Calculated properties

* ZrSi2O6 (P-31m): DFT (PBEsol) static dielectric constant 20.0
* MgLa2TiO6 (C2/m): DFT (PBEsol) static dielectric constant 37.1 [experiment: MgLa2TiO6 (P21/c): static permittivity = 27 (ceramic, microwave frequency, sol-gel)]
* PbPdTi (F-43m): DFT (LDA) (remark: doubtful) static dielectric constant 30.9
* Al3GaInP5 (Imm2), (001) biaxial strain, ε∥ = +1%, ε⊥ = 0: DFT (PBEsol) static dielectric constant 11.8
* ZnBeSe2 (I-42d): DFT (PBEsol) static dielectric constant 9.2
* SrBaO4 (Pmmm), (1,1) superlattice: DFT (r2SCAN) static dielectric constant 11.1
* AsNO (Cc): DFT (r2SCAN) static dielectric constant 7.2
* Na2PtS2 (Immm): DFT (PBEsol) static dielectric constant 14.3
* MgCaSe2 (R-3m): DFT (PBEsol) static dielectric constant 14.2
* NaKC2 (Pmmn): DFT (r2SCAN) static dielectric constant 6.7
* MgCd2S3 (Cmc21): DFT (r2SCAN) static dielectric constant 7.9
* RbCsTe (P42/mmc): DFT (PBEsol) static dielectric constant 6.3
* SnCdK2S4 (C2): DFT (PBEsol) static dielectric constant 9.5
* BeO2 (beryllium peroxide) (Pa-3), ε_biax = +2% in the (001) plane: AM05 static dielectric constant 15.7
* Sr2Al2O5 (C2/m): DFT (PBEsol) static dielectric constant 13.2
* AlInLi2Se2S2 (C2): DFT (PBEsol) static dielectric constant 8.0
* Cd3MgS3Se (P3m1): DFT (PBEsol) (remark: doubtful) static dielectric constant 9.1
* Ge3Se4O2 (P1), +1.2% biaxial strain in the (010) plane: DFT (PBEsol) static dielectric constant 13.7
* RbKAu2SeS (Amm2), -1% biaxial strain in the (001) plane: DFT (PBEsol) static dielectric constant 9.2
* InIrZrMg (F-43m), -3% [110] uniaxial strain: DFT (PBEsol) (remark: doubtful) static dielectric constant 36.4
* Ba2Sc2O5 (C2/m): DFT (PBEsol) static dielectric constant 16.4
* Al3InSb4 (Pmm2), -1.6% [100] uniaxial strain: DFT (PBEsol) (remark: doubtful) static dielectric constant 14.5
* Cs2SnF6 (cesium hexafluorostannate) (P-3m1): DFT (PBEsol) static dielectric constant 7.7
* tetragonal silver gallium sulfide, ε_biax = -4.5% in the (001) plane: DFT (PBEsol) (remark: doubtful) static dielectric constant 10.4 [experiment: unstrained AgGaS2 (chalcopyrite, I-42d): static permittivity = 8.37]
* CaLuNO (Pmma): DFT (r2SCAN) static dielectric constant 15.4
* SrBaCl4 (R-3m): DFT (PBEsol) static dielectric constant 7.9
* CsNa2SbSe3S (Cm): DFT (r2SCAN) static dielectric constant 7.2
* KRb3Pd2H4 (Amm2): DFT (r2SCAN) static dielectric constant 9.0
* RbIBrCl (R3m): DFT (r2SCAN) static dielectric constant 11.2
* GaYF6 (Fm-3m): DFT (PBEsol) static dielectric constant 6.1
* TaLiN2 (I-42d), cell parameters taken from LiVN2: DFT (r2SCAN) static dielectric constant 10.0
* SrPbF6 (strontium hexafluoroplumbate) (R-3m): PBEsol+U static dielectric constant 26.2